amorphous Si62C38 at 2.280 g/cm³ was studied in r2SCAN+rVV10 (remark: a learned potential made the glass; this method failed its lab check; its conductivities tend to be low), where its Allen-Feldman thermal conductivity (100 K) equals 0.367 W/(m K), its Allen-Feldman thermal conductivity (150 K) equals 0.544 W/(m K), its Allen-Feldman thermal conductivity (200 K) equals 0.659 W/(m K), its Allen-Feldman thermal conductivity (250 K) equals 0.734 W/(m K), its Allen-Feldman thermal conductivity (400 K) equals 0.841 W/(m K) and its Allen-Feldman thermal conductivity (500 K) equals 0.872 W/(m K).

Within r2SCAN+rVV10, amorphous Si51C21N15H13 at 2.253 g/cm³ (remark: a learned potential made the glass) is found to have a mean Born charge (C) of -2.60 e, a mean Born charge (H) of -0.52 e, a mean Born charge (N) of -2.88 e and a mean Born charge (Si) of 2.05 e.

Within r2SCAN+rVV10, amorphous Ge-Te-Sb-Se (31 at.% Te, 14 at.% Sb and 11 at.% Se, balance Ge) (remark: a learned potential made the glass) is found to have a harmonic heat capacity (500 K) of 0.253 J/(g K) and a harmonic heat capacity (600 K) of 0.254 J/(g K).

Within r2SCAN+rVV10, amorphous SiAlON (36.3 at.% Si, 1.9 at.% Al, 34.6 at.% O and 27.2 at.% N) (remark: a learned potential made the glass; this method failed its lab check; its conductivities tend to be low) is found to have a Allen-Feldman thermal conductivity (600 K) of 1.36 W/(m K).